[DD-RSH-CAM] Cu2Mg2Ba3Sb4 (P-3m1, #164), Bi incorporated on the Sb sublattice (Bi_Sb) (4-fold site), sublattice concentration 1/16: computed maximum gap around the Fermi energy = 0.707 eV, computed occupied-unoccupied gap = 0.707 eV